PBEsol on HSE06 geometries predicts that the complex formed by interstitial hydrogen and oxygen-site nitrogen in B4 ZnO (charge +1, spin 1/2, about Cs symmetry, nucleus: Zn with 3 O at 1.90 to 1.93 Å and 1 H at 2.09 Å, 2.76 Å from the atom with the most spin) (remark: the isotropic part lacks core polarization) has an isotropic ⁶⁷Zn hyperfine coupling a of -4.23 MHz and an axial ⁶⁷Zn hyperfine coupling b (A∥ = a + 2b) of 0.58 MHz.